First-principles data

## Cu$_{4}$Ba$_{3}$P$_{4}$ (No. 164), $\mathrm{V_{P}}^{0}$ center (4-fold site), 33-atom cell, from the pure elements
SOGGA results
remark: doubtful: it includes the strain energy of another functional's geometry
formation energy: 0.52 eV

## Zn$_{2}$AgBa(11$\bar{2}$0) slab (No. 160), 9.0 Å film
HISS results
calculated band gap: 0.00 eV

## CuZn$_{3}$S$_{4}$ (No. 215)
PET-OMAD-S (machine-learned potential) results
shear modulus (Hill average): 23.64 GPa
Young's modulus (Hill average): 64.38 GPa
energy of mixing from ZnS and CuS in the F-43m structure: 54.13 meV/atom
Poisson's ratio (Hill average): 0.362
longitudinal speed of sound in a polycrystal: 5.023 km/s
transverse speed of sound in a polycrystal: 2.338 km/s

## Cd$_{2}$SPo(1 1 0) slab (No. 122), 6.7 Å film
HSE06 results
calculated smallest direct gap: 1.966 eV